DFT results

compound & space group & system & theory & remark & result & measured \\
\hline
molybdenum cobalt gallium carbide (MoCoGaC) & No. 187 & - & PBEsol & - & softest optical mode frequency at q = 0 (negative if unstable) 84.24 cm^-1 & - \\
beta-diantimony trioxide & - & -1.5% uniaxial strain along [001] & PBEsol & - & softest optical mode frequency at q = 0 (negative if unstable) 30.42 cm^-1; average electronic part of the relative permittivity 5.756; long-wavelength index of refraction (isotropic average) 2.399 & unstrained Sb2O3 (valentinite, Pccn): refractive index = 2.35 (at 589 nm, anisotropic crystal) \\
ZnSe (zinc(II) selenide) & No. 186 & -2.4% uniaxial strain along [11-20], other dimensions held & PBEsol & - & softest optical mode frequency at q = 0 (negative if unstable) 20.25 cm^-1 & - \\
Hf4VS8Te2 & P3m1 & - & rVV10 & - & softest optical mode frequency at q = 0 (negative if unstable) 12.39 cm^-1 & - \\
yttrium scandium aluminum nitride (YSc$_{4}$AlN$_{6}$) & No. 156 & - & PBEsol & - & softest optical mode frequency at q = 0 (negative if unstable) 94.42 cm^-1 & - \\
BaAs$_{2}$F$_{8}$ & No. 12 & - & PET-MAD-S 1.6+D3(BJ) (machine-learned potential) & - & softest optical mode frequency at q = 0 (negative if unstable) 23.00 cm^-1 & - \\
ZnHgSSe & P3m1 & -4.5% biaxial strain in the (10-10) plane & r2SCAN & - & softest optical mode frequency at q = 0 (negative if unstable) 26.28 cm^-1 & - \\
hafnium iron silicide (Hf$_{2}$FeSi) & No. 38 & - & MACE-MPA-0 (machine-learned potential) & - & softest optical mode frequency at q = 0 (negative if unstable) 97.05 cm^-1 & - \\
Si$_{2}$GeSn & No. 25 & - & GFN1-xTB (tight binding) & - & softest optical mode frequency at q = 0 (negative if unstable) 56.99 cm^-1 & - \\
ZrTi5AlAs2 & Amm2 & - & PET-MAD-S 1.6 (machine-learned potential) & - & softest optical mode frequency at q = 0 (negative if unstable) 95.79 cm^-1 & - \\
Mg-Ti-Ni compound MgTi$_{3}$Ni$_{4}$ & No. 166 & - & SevenNet-0 (machine-learned potential) & - & softest optical mode frequency at q = 0 (negative if unstable) 72.03 cm^-1 & - \\
scandium molybdenum sulfide (Sc$_{2}$MoS) & No. 166 & - & HSE06 & - & softest optical mode frequency at q = 0 (negative if unstable) 127.2 cm^-1 & - \\
sodium indium gallium iodide (NaIn$_{2}$GaI$_{4}$) & No. 10 & - & PET-OMat-S (machine-learned potential) & - & softest optical mode frequency at q = 0 (negative if unstable) 24.85 cm^-1 & - \\
strontium thallium arsenide (SrTl$_{2}$As$_{2}$) & No. 166 & - & SevenNet-l3i5 (machine-learned potential) & - & softest optical mode frequency at q = 0 (negative if unstable) 33.27 cm^-1 & - \\
In$_{2}$Al$_{6}$As$_{7}$Sb & No. 156 & - & GFN1-xTB (tight binding) & - & softest optical mode frequency at q = 0 (negative if unstable) -49.13 cm^-1 & - \\
lead zinc sulfide (Pb$_{3}$Zn$_{2}$S$_{5}$) & No. 119 & - & PBEsol & - & softest optical mode frequency at q = 0 (negative if unstable) -46.42 cm^-1; E$_{onset}$ (α = 10 μm⁻¹) 1.889 eV; optical reflectance for 589 nm light 38.05 %; refractive index n (λ = 589 nm) 3.774; optical constant k at λ = 589 nm 1.255; refractive index n (λ = 193 nm) 1.367 & - \\
SnSiO$_{3}$ & No. 13 & - & PBEsol & - & softest optical mode frequency at q = 0 (negative if unstable) 34.32 cm^-1; average electronic part of the relative permittivity 4.018; long-wavelength index of refraction (isotropic average) 2.005 & - \\
La-Rh-Cu-Bi compound La$_{2}$Rh$_{4}$CuBi$_{3}$ & No. 115 & - & PBEsol & - & softest optical mode frequency at q = 0 (negative if unstable) 34.12 cm^-1 & - \\
HfPt2SSe5 & Cm & - & PET-OMAD-S+D3(BJ) (machine-learned potential) & doubtful: it relaxed to a cell whose proportions differ from the given one's by over 8% & softest optical mode frequency at q = 0 (negative if unstable) 44.17 cm^-1 & - \\
Ca-Ir-Al compound CaIr$_{2}$Al$_{7}$ & No. 139 & - & PET-OMat-S (machine-learned potential) & - & softest optical mode frequency at q = 0 (negative if unstable) 71.92 cm^-1 & - \\
ScIn$_{2}$BN$_{4}$ & No. 160 & - & PET-MAD-S 1.6 (machine-learned potential) & - & softest optical mode frequency at q = 0 (negative if unstable) -294.9 cm^-1 & - \\
indium gallium scandium nitride (In$_{4}$GaScN$_{6}$) & No. 143 & - & GFN1-xTB (tight binding) & - & softest optical mode frequency at q = 0 (negative if unstable) 70.71 cm^-1 & - \\
yttrium platinum germanide (YPt$_{2}$Ge$_{2}$) & No. 129 & at 9 GPa & PBEsol & - & softest optical mode frequency at q = 0 (negative if unstable) 57.41 cm^-1 & - \\
hcp cobalt metal & - & - & PET-OMat-S (machine-learned potential) & - & softest optical mode frequency at q = 0 (negative if unstable) 153.9 cm^-1 & - \\
Ru-Cu-Pt-Al compound Ru$_{2}$Cu$_{3}$PtAl$_{6}$ & No. 123 & - & PET-OMat-S (machine-learned potential) & - & softest optical mode frequency at q = 0 (negative if unstable) 54.88 cm^-1 & - \\
NiAg2Cu2Al5 & Cm & - & PET-OMat-S (machine-learned potential) & - & softest optical mode frequency at q = 0 (negative if unstable) 74.92 cm^-1 & - \\
Ti-Al-V-Pd compound TiAlV$_{2}$Pd$_{12}$ & No. 139 & - & MACE-MPA-0 (machine-learned potential) & - & softest optical mode frequency at q = 0 (negative if unstable) 41.62 cm^-1 & - \\
Lu-Sc-Cd compound Lu$_{4}$ScCd$_{5}$ & No. 123 & - & PET-OMat-S (machine-learned potential) & - & softest optical mode frequency at q = 0 (negative if unstable) 39.96 cm^-1 & - \\
silver gold phosphide (AgAu$_{5}$P) & No. 123 & - & r2SCAN & - & softest optical mode frequency at q = 0 (negative if unstable) 49.29 cm^-1 & - \\
calcium tin titanium oxide (CaSnTi$_{2}$O$_{6}$) & No. 99 & - & PBEsol & - & softest optical mode frequency at q = 0 (negative if unstable) -45.47 cm^-1; average electronic part of the relative permittivity 6.042; long-wavelength index of refraction (isotropic average) 2.458; refractive index difference n$_{e}$ − n$_{o}$ -0.192 & - \\
Ni7AuSn8 & P-3m1 & - & SevenNet-0 (machine-learned potential) & - & softest optical mode frequency at q = 0 (negative if unstable) 30.44 cm^-1 & - \\
Ti-W-Al compound TiW$_{2}$Al$_{2}$ & No. 127 & - & HSE12 & - & softest optical mode frequency at q = 0 (negative if unstable) 74.78 cm^-1 & - \\